Calculations on the gas-phase dissociation Ir(hfac) → Ir + hfac (hfac: hexafluoroacetylacetonato) with PBE0-D3(BJ)//ωB97X-D3(BJ) (remark: not checked against measurements; includes a large, rough spin-orbit shift) yield a BDE at 0 K of 3.44 eV. Calculations on the gas-phase dissociation SnCl2(OMe) → SnCl(OMe) + Cl with r²SCAN-D4//ωB97X-D3(BJ) (remark: not checked against measurements) yield a BDE at 0 K of 1.99 eV. Calculations on the gas-phase dissociation SiH(NiPr2) → Si(NiPr2) + H with B2GP-PLYP-D3(BJ)//ωB97X-D3(BJ) (remark: not checked against measurements) yield a BDE at 0 K of 3.13 eV. With r²SCAN-D4//ωB97X-D3(BJ), we obtain for the gas-phase dissociation ZnH(iPr) → ZnH + iPr (remark: not checked against measurements) a BDE at 0 K of 2.39 eV. Calculations on the gas-phase dissociation ScCl3(C2H4) → ScCl2(C2H4) + Cl with ωB97M-V//ωB97X-D3(BJ) (remark: not checked against measurements) yield a BDE at 0 K of 4.51 eV. With r²SCAN-D4//ωB97X-D3(BJ), we obtain for the gas-phase dissociation TiCp2Me2 → TiCp2Me + CH3 (remark: not checked against measurements) a BDE at 0 K of 1.68 eV. With ωB97M-V//ωB97X-D3(BJ), we obtain for the HfOF + F channel of gas-phase HfOF2 dissociation (remark: not checked against measurements) a BDE at 0 K of 6.39 eV. With CCSD(T)//ωB97X-D3(BJ), we obtain for the InO + Br channel of gas-phase InOBr dissociation (remark: not checked against measurements) a BDE at 0 K of 2.82 eV.